{"formula": "Hg3Zn5S6Se2", "sg": "P3m1", "xc": "Stillinger-Weber (force field)", "remark": "without LO-TO splitting", "maximum zone-center phonon frequency (no LO-TO splitting) [cm^-1]": 452}
{"formula": "MgIrRhAl", "sg": "F-43m", "xc": "SCAN", "near-Fermi-level density of states (DOS, window half-width ≈ 0.2 eV) [states/eV per atom]": 0.237, "Fermi velocity averaged over the Fermi surface [10⁵ m/s]": 10.47}